Computed values

compound, symmetry, system, functional, result
Mg4La2PtPd, Amm2, "(010) surface, 8.5 Å film", r²SCAN, work function 3.24 eV
Ir2Ni3Cu3Al8 intermetallic, No. 99, "neutral vacant Ir site (Vac_{Ir}) (8-fold site), 32-atom host supercell, chemical potentials taken from the elemental phases", r²SCAN+SOC, defect formation energy 1.97 eV
rubidium silver mercury telluride RbAgHgTe2, No. 12, "(100) face, d_slab = 20.6 Å", r²SCAN, electron affinity 3.41 eV
silver tin selenide Ag4Sn2Se5, No. 12, -, r²SCAN, density of states within about 0.4 eV of the Fermi level 0.458 states/eV per atom